Simulation summary

According to DFT (r2SCAN), hexagonal NiGe (nickel germanide) [P63/mmc] has an ε′(633 nm) of -1.7 and an imaginary relative permittivity (2nk) at 633 nm of 15. According to DFT (r2SCAN), rhombohedral Zr3N2 (zirconium nitride) [R-3c] has an ε′(633 nm) of 0.85 and an imaginary relative permittivity (2nk) at 633 nm of 13. At the DFT (r2SCAN) level, tetragonal Cu-Ag-Zn compound Cu4AgZn5 [P4/mmm] shows an ε′(633 nm) of -15 and an imaginary relative permittivity (2nk) at 633 nm of 1.5. At the r2SCAN+rVV10 level, Ba2Au2P [C2/m] shows an ε′(633 nm) of 6.1 and an imaginary relative permittivity (2nk) at 633 nm of 12. At the DFT (r2SCAN) level, rhombohedral Sr-Rh-Sn compound Sr2Rh3Sn [R-3m] shows an ε′(633 nm) of -5.9 and an imaginary relative permittivity (2nk) at 633 nm of 19. At the DFT (r2SCAN) level, tetragonal Sc-Ti-Pt compound Sc4TiPt5 [P4/mmm] shows an ε′(633 nm) of -6.9 and an imaginary relative permittivity (2nk) at 633 nm of 7.4. At the DFT (r2SCAN) level, IrPdGe2 [P21/m] shows an ε′(633 nm) of 7.3 and an imaginary relative permittivity (2nk) at 633 nm of 15. At the r2SCAN+rVV10 level, monoclinic WSe2 (tungsten diselenide) [C2/m] shows an ε′(633 nm) of 9.1 and an imaginary relative permittivity (2nk) at 633 nm of 5.9. According to DFT (r2SCAN), trigonal Ca-Ag-Zn compound CaAg3Zn8 [P3m1] has an ε′(633 nm) of -14 and an imaginary relative permittivity (2nk) at 633 nm of 25. According to DFT (r2SCAN), rhombohedral Sr-Ca-Ag-Sn compound SrCa2Ag2Sn2 [R-3m] has an ε′(633 nm) of 18 and an imaginary relative permittivity (2nk) at 633 nm of 23. At the DFT (r2SCAN) level, orthorhombic Mg-Ru-Ga compound MgRu5Ga6 [Immm] shows an ε′(633 nm) of 0.38 and an imaginary relative permittivity (2nk) at 633 nm of 20. At the DFT (r2SCAN) level, rhombohedral Ca-Au-Sn compound Ca2Au9Sn [R-3m] shows an ε′(633 nm) of -11 and an imaginary relative permittivity (2nk) at 633 nm of 12. At the DFT (r2SCAN) level, tetragonal La2Pt3CuAs4 (lanthanum platinum copper arsenide) [P-4m2] shows an ε′(633 nm) of 5.7 and an imaginary relative permittivity (2nk) at 633 nm of 13. According to DFT (r2SCAN), Y4PdSeS2 [P2/m] has an ε′(633 nm) of -0.12 and an imaginary relative permittivity (2nk) at 633 nm of 9.4. At the DFT (r2SCAN) level, AuCu3-type PuPb3 shows an ε′(633 nm) of -22 and an imaginary relative permittivity (2nk) at 633 nm of 30. At the DFT (r2SCAN) level, LaRuSn2 [Cmcm] shows an ε′(633 nm) of 0.14 and an imaginary relative permittivity (2nk) at 633 nm of 11. At the DFT (r2SCAN) level, hexagonal Ca6Pd2Si (calcium palladium silicide) [P-62m] shows an ε′(633 nm) of -3.3 and an imaginary relative permittivity (2nk) at 633 nm of 15. According to DFT (r2SCAN), rhombohedral Y2AuAl6Si4 (yttrium gold aluminum silicide) [R-3m] has an ε′(633 nm) of 7.7 and an imaginary relative permittivity (2nk) at 633 nm of 21. According to DFT (r2SCAN), rhombohedral Mg-Pt-Ag-Au compound Mg4Pt2AgAu [R-3m] has an ε′(633 nm) of -14 and an imaginary relative permittivity (2nk) at 633 nm of 14. According to r2SCAN+rVV10, orthorhombic PdSe2 (palladium diselenide) [Cmce] has an ε′(633 nm) of -2.6 and an imaginary relative permittivity (2nk) at 633 nm of 27. According to DFT (r2SCAN), monoclinic Ca-Ir-Ga compound Ca3IrGa3 [C2/m] has an ε′(633 nm) of -1.9 and an imaginary relative permittivity (2nk) at 633 nm of 14. At the DFT (r2SCAN) level, Pt2PdAl [P4/mbm] shows an ε′(633 nm) of 0.27 and an imaginary relative permittivity (2nk) at 633 nm of 24. According to DFT (r2SCAN), tetragonal Sr-Ca-Zn compound SrCa2Zn [P4mm] has an ε′(633 nm) of -9.2 and an imaginary relative permittivity (2nk) at 633 nm of 4.8. According to DFT (r2SCAN), Zr4C2P [Cmcm] has an ε′(633 nm) of 2.7 and an imaginary relative permittivity (2nk) at 633 nm of 13.